Calculated properties

formula, system, functional, remark, result
diffusion of host Ru atoms along the [1-210](10-12) STGB of HCP ruthenium, -, DFT (PBEsol), the same calculation in r2SCAN missed its lab check; may depend on the cell's width, activation energy in the easiest direction minus the bulk's -1.72 eV
Ag self-diffusion along the Σ11 (113)[1-10] symmetric tilt grain boundary in fcc Ag, -, RPBE, the same calculation in r2SCAN missed its lab check; may depend on the cell's width, activation energy in the easiest direction minus the bulk's -0.43 eV
Cr diffusion along the Σ5(310)[001] STGB in fcc Au, -, DFT (r2SCAN), "this method missed its lab check; may depend on the cell's width; metastable, as the host can rebuild around the defect", "activation energy in the easiest direction minus the bulk's -0.38 eV; activation energy in the easiest direction minus the bulk's, plus the segregation energy -0.39 eV"
Cd diffusion along the Σ5(210)[001] STGB in fcc Cu, -, DFT (r2SCAN), this method missed its lab check; may depend on the cell's width, "activation energy in the easiest direction minus the bulk's -0.33 eV; activation energy in the easiest direction minus the bulk's, plus the segregation energy -1.18 eV"
O diffusion along the coincidence interface of Mo(110) with Ta-terminated WC-type TaN(0001), "lattices matched 15:14 by surface cells, in-plane rotation 0.4°, TaN lattice strained to fit by 1.4% and -0.7%", DFT (r2SCAN), "this method missed its lab check; an idealized interface; the saddle lies below the minimum in this method, so it's no true barrier", "activation energy in the easiest direction minus the bulk's 1.78 eV; activation energy in the easiest direction minus the bulk's, plus the segregation energy -0.84 eV"
O diffusion along the Σ13 (510)[001] symmetric tilt grain boundary in bcc Mo, -, RPBE, "the same calculation in r2SCAN missed its lab check; the saddle lies below the minimum in this method, so it's no true barrier", "activation energy in the easiest direction minus the bulk's 0.68 eV; activation energy in the easiest direction minus the bulk's, plus the segregation energy -1.84 eV"